gas-phase dissociative ionization e⁻ + Et2S → CH3CH2SCH2CH2⁺ (rearranged) + H + 2 e⁻, parent molecule: diethyl sulfide by B2GP-PLYP-D3(BJ)//ωB97X-D3(BJ) (remark: not checked against measurements) -> thermochemical reaction threshold ΔE(0 K) 10.28 eV
gas-phase ion-pair formation e⁻ + RhCp(C2H4)(CO) → RhCp(C2H4)⁻ + CO⁺ + e⁻ by r2SCAN-D4//ωB97X-D3(BJ) (remark: not checked against measurements) -> thermochemical reaction threshold ΔE(0 K) 15.22 eV
reaction SiFClI2(g) + e⁻ → SiClI2(g) + F⁻(g) by ωB97M-V//ωB97X-D3(BJ) (remark: not checked against measurements) -> thermochemical reaction threshold ΔE(0 K) 2.99 eV
gas-phase electron-impact dissociative ionization RuH2F2 + e⁻ → RuH2F⁺ (rearranged) + F + 2e⁻ by B2GP-PLYP-D3(BJ)//ωB97X-D3(BJ) (remark: not checked against measurements) -> thermochemical reaction threshold ΔE(0 K) 13.05 eV
S⁻ + MoO2⁺ ion-pair channel of gas-phase MoO2S under electron impact by CCSD(T)//ωB97X-D3(BJ) (remark: not checked against measurements; some of this molecule's thresholds have a large triples correction) -> thermochemical reaction threshold ΔE(0 K) 10.71 eV
gas-phase dissociative electron attachment e⁻ + Ga(NHMe) → Ga + NHMe⁻ by PBE0-D3(BJ)//ωB97X-D3(BJ) (remark: not checked against measurements) -> thermochemical reaction threshold ΔE(0 K) 2.96 eV
reaction RuCl(CO)(g) + e⁻ → Ru(CO)(g) + Cl⁻(g) by CCSD(T)//ωB97X-D3(BJ) (remark: not checked against measurements; a ground state's spin is unsure) -> thermochemical reaction threshold ΔE(0 K) 0.11 eV
gas-phase dissociative electron attachment e⁻ + InPhCl2 → InCl2⁻ + Ph by PBE0-D3(BJ)//ωB97X-D3(BJ) (remark: not checked against measurements) -> thermochemical reaction threshold ΔE(0 K) -0.24 eV
the gas-phase dissociative electron attachment e⁻ + SiMe2Et → SiMeEt + CH3⁻ by PBE0-D3(BJ)//ωB97X-D3(BJ) (remark: not checked against measurements) -> thermochemical reaction threshold ΔE(0 K) 2.89 eV
gas-phase dissociative ionization e⁻ + BEtCl2 → BEtCl + Cl⁺ + 2 e⁻ by CCSD(T)//ωB97X-D3(BJ) (remark: not checked against measurements) -> thermochemical reaction threshold ΔE(0 K) 18.10 eV
electron-attachment-induced fragmentation of vapor-phase SiH2Cl into SiH2⁻ and neutral Cl by B2GP-PLYP-D3(BJ)//ωB97X-D3(BJ) (remark: not checked against measurements) -> thermochemical reaction threshold ΔE(0 K) 2.69 eV
gas-phase dissociative ionization e⁻ + AlBr3(NHMe2) → AlBr2(NHMe2)⁺ + Br + 2 e⁻ by PBE0-D3(BJ)//ωB97X-D3(BJ) (remark: not checked against measurements) -> thermochemical reaction threshold ΔE(0 K) 10.41 eV
the gas-phase ion-pair formation e⁻ + GeH3(CF3) → GeH2(CF3)⁺ + H⁻ + e⁻ by r2SCAN-D4//ωB97X-D3(BJ) (remark: not checked against measurements) -> thermochemical reaction threshold ΔE(0 K) 11.32 eV
gas-phase dissociative ionization e⁻ + ZnCp2 → ZnCp + Cp⁺ + 2 e⁻ by ωB97M-V//ωB97X-D3(BJ) (remark: not checked against measurements) -> thermochemical reaction threshold ΔE(0 K) 10.82 eV
gas-phase dissociative electron attachment e⁻ + Ge(OH)(dmamp) → Ge(dmamp) + OH⁻, dmamp: 1-dimethylamino-2-methyl-2-propoxo by PBE0-D3(BJ)//ωB97X-D3(BJ) (remark: not checked against measurements) -> thermochemical reaction threshold ΔE(0 K) 2.69 eV
gas-phase dissociative electron attachment e⁻ + SnCl(OMe) → Sn(OMe) + Cl⁻ by PBE0-D3(BJ)//ωB97X-D3(BJ) (remark: not checked against measurements) -> thermochemical reaction threshold ΔE(0 K) 0.64 eV